[HSE] Bi2Si3O9 in #176, +1.5% biaxial strain in the (10-10) plane: theoretical smallest direct gap = 5.097 eV
[r2SCANh] HgAg2SiSe4 in #31: theoretical smallest direct gap = 0.978 eV, median energy of the optical transitions = 5.175 eV
[BEEF-vdW] sodium sulfhydrate (NaHS) in #11: theoretical smallest direct gap = 3.357 eV
[HSE06+D3] C28F14S2 in #2: theoretical smallest direct gap = 2.290 eV
[PBE0] C8H6Br4 in #2: theoretical smallest direct gap = 4.818 eV
[r²SCAN] Zn3Se2Te in #119, +3% uniaxial strain along [100]: theoretical smallest direct gap = 1.476 eV
[DD-RSH-CAM] cubic monocalcium silicate perovskite, -4.5% uniaxial strain along [001], other dimensions held: theoretical smallest direct gap = 9.268 eV
[TPSS] copper cyanide (CuCN) in #183, -1.2% biaxial strain in the (11-20) plane: theoretical smallest direct gap = 1.610 eV
[GGA-PBEsol] Y3NbO7 in Cmcm, +2.4% biaxial strain in the (001) plane, other dimensions held: theoretical smallest direct gap = 3.066 eV
[DD-r2SCANH] PdCs2O2 in #71: theoretical smallest direct gap = 2.959 eV
[HSE] ordered Sn1.5Ge1.5Cl8 in #1: theoretical smallest direct gap = 2.497 eV, hole mass (harmonic mean over directions) = 1.175 m_e
[vdW-DF-C09] CdZnK6H10 in #121, +1% biaxial strain in the (001) plane: theoretical smallest direct gap = 3.626 eV